crystal; symmetry; system; method; remark; electron band mass [mₑ]
defect chalcopyrite mercury selenogallate; -; +1% biaxial strain in the (001) plane; r²SCAN; -; 0.14
hexagonal lanthanum oxysulphide; P-3m1; +2.4% uniaxial strain along [0001], other dimensions held; PBEsol; doubtful; 0.94
Ba2ZrPbO6; P4/mmm; -; rSCAN; -; 0.22
InGa3Al4N8; Cm; -; LDA; -; 0.24
tetragonal PbTiBa2O6; P4mm; -; PBE; -; 0.48
monoclinic SnGeBi4S8; C2/m; -; LDA; doubtful: the gap is so narrow that the bands may be inverted; 0.16
MoWTe4; -; two-dimensional (2D) nanosheet, -2% biaxial strain in its plane; PBEsol; doubtful; 1.02
orthorhombic Ge3SnO8; Immm; -; PBE; -; 0.20
tetragonal SnZrBa2O6; P4/mmm; -3% uniaxial strain along [001]; PBE; -; 0.33
monoclinic Al2GaScN4; P2/m; -; mBJ; -; 0.61
rhombohedral In3AlO6; R3; -3% biaxial strain in the (10-10) plane, other dimensions held; PBE; -; 0.22
trigonal GaCu2ScO4; P-3m1; -; mBJ; -; 0.58
monoclinic ScTaO4 (scandium orthotantalate); P21; -; PBE; -; 1.99
orthorhombic AlGa2As3; C2221; -; PBE+D3(BJ); -; 0.05
monoclinic TiZrHf2O8; Cm; -; r²SCAN; -; 1.18
trigonal TaBiCs4Cl12; P-3m1; -; PW91; doubtful; 3.68